First-principles data

[dielectric-dependent range-separated hybrid r2SCAN] Ag on W's site in free-standing monolayer 2H-WSe2 (remark: a charge is only barely stable): most stable charge state for E_F at midgap = 0.00 e, upper limit of the stable charge-state range = 1 e, minimum stable charge state = -2 e
[dielectric-dependent range-separated hybrid r2SCAN] zirconium substituting for tungsten next to one hydrogen adatom in free-standing monolayer 2H-WS2: most stable charge state for E_F at midgap = -1 e, upper limit of the stable charge-state range = 1 e, minimum stable charge state = -1 e
[r2SCAN+rVV10] F_S–V_S complex with both defects in the same S plane of free-standing monolayer 2H-MoS2: most stable charge state for E_F at midgap = 0.00 e